Within r2SCAN+rVV10, the Mg2NaKH2F4 (100) surface (Immm) is found to have a specific surface energy of 0.6 J m-2.
Within DFT-r2SCAN, AcBaC4 (C2/m) (wavelength: 633, thickness: 10) is found to have a 633 nm reflectivity contrast between light polarizations of 41 points.